HgMg3STe3 (space group R3m) was studied in MACE-MPA-0 (machine-learned potential), where its volume equals 32.4 Å³ per atom.

Al4N2AsBi (space group P3m1) (at 10 GPa) was studied in DFT-r2SCAN, where its lattice constant a equals 3.151 Å, its lattice constant c equals 14.18 Å, its density equals 5.716 g/cm³, its mean distance to the nearest neighbour equals 2.114 Å and its mean distance from the Bi site to its 10 nearest neighbours equals 3.149 Å.

Within TPSS, trigonal zirconium molybdenum selenide (ZrMo₂Se₈) (space group P3̄m1, no. 164) (remark: doubtful: the gap is so narrow that the bands may be inverted) is found to have a hole mass (harmonic mean over directions) of 0.486 m_e.

A sheet of Ge2SeTe was studied in DFT-PBEsol (remark: doubtful), where its ionization energy equals 4.18 eV.

rhombohedral Fe₂AsCl (space group R3m, no. 160) was studied in DFT-PBEsol, where its magnetic moment equals 0.98 μB per atom.

monoclinic Fe₂Li₆CuAg intermetallic (space group Cm, no. 8) was studied in PET-OMat-S (machine-learned potential), where its volume equals 14.6 Å³ per atom.

Within HSE06+D3, triclinic C₁₂H₁₂N₂Te₂ (space group P1̄, no. 2) (P = 1.5 GPa) is found to have an electron effective mass of 0.95 electron masses.

tetragonal copper indium germanide (Cu₉In₂Ge) (space group P4/mmm, no. 123) was studied in DFT-r2SCAN, where its bulk modulus equals 133 GPa.

monoclinic HfCu₂SSe₂ (space group C2/m, no. 12) (+2.4% uniaxial strain parallel to [010]) was studied in BEEF-vdW, where its energy relative to the unstrained cell equals 3.044 meV/atom and its uniaxial stress, positive in tension equals 1.956 GPa.

Within DFT-r2SCAN, monoclinic Al₄Ga₂P₅As (space group Cm, no. 8) ((001) biaxial strain, ε = +2%) is found to have a lattice constant a of 13.15 Å, a lattice constant b of 3.968 Å, a lattice constant c of 10.85 Å, a density of 3.100 g/cm³, a mean distance to the nearest neighbour of 2.386 Å and a shortest distance from Ga to its first shell of neighbours of 2.369 Å.

orthorhombic GaZnNO (space group Pca2₁, no. 29) (+1.5% uniaxial strain parallel to [100]) was studied in DFT-r2SCAN, where its lattice constant a equals 5.657 Å, its lattice constant b equals 6.387 Å, its lattice constant c equals 5.200 Å, its density equals 5.837 g/cm³, its mean distance to the nearest neighbour equals 1.940 Å and its shortest distance from Ga to its first shell of neighbours equals 1.923 Å.

orthorhombic ScTaPd₆ intermetallic (space group Amm2, no. 38) was studied in DFT-r2SCAN, where its theoretical band gap equals 0.00 eV.